| crystal | space group | method | In 5s orbital occupancy per atom | occupied In 5s band centre relative to EF [eV] | In 5p orbital occupancy per atom | occupied In 5p band centre relative to EF [eV] |
|---|---|---|---|---|---|---|
| BaPdZnIn | No. 160 | DFT-r2SCAN | 1.6 | -5.29 | 2.9 | -1.97 |